Computed values

* ordered W₀.₂₅Mo₀.₇₅Ru₃ in P-6m2, neutral Mo on the Ru site (MoRu) (next to 3 Mo, 8 Ru and 1 W), supercell of 48 atoms: r²SCAN+D3(BJ)-ATM+SOC average DOS within approximately ±0.4 eV of the Fermi level 0.940 states/eV per atom
* Ir2Si in Pnma, Cu substituting for Si, 25% Cu: AM05 average DOS within approximately ±0.4 eV of the Fermi level 0.631 states/eV per atom
* Al₄Ni₂RhIr in R-3m: r²SCAN+rVV10 calculated E_g 0.00 eV
* Au3Ag in I4/mmm: r2SCAN meta-GGA a-axis length 4.111 Å, c-axis length 8.265 Å, theoretical density 16.62 g/cm^3, average nearest-neighbor distance 2.907 Å, shortest nearest-neighbor distance 2.907 Å
* SnInSb in P6₃mc, (11-20)-oriented surface, 4.2 Å thick: HISS calculated E_g 0.00 eV
* Ta3Mo5 in Im-3m, neutral Ta-on-Mo antisite (next to 8 Mo), 32-atom cell: optB88-vdW average DOS within approximately ±0.4 eV of the Fermi level 0.592 states/eV per atom
* scandium monotelluride in P6₃/mmc, (11-20)-oriented surface, 8.1 Å thick: HISS E_vac − E_F 3.44 eV
* Pd₂MgSr in R-3m, (11-20)-oriented surface, 4.5 Å thick: r²SCAN+rVV10 average DOS within approximately ±0.2 eV of the Fermi level 0.508 states/eV per atom